First-principles data

With PBEsol, we obtain for a neutral Y-on-La antisite defect in lanthanum yttriate [C2/m, monoclinic] (30-atom host supercell, chemical potentials taken from the elemental phases) an energy of formation of -0.4 eV.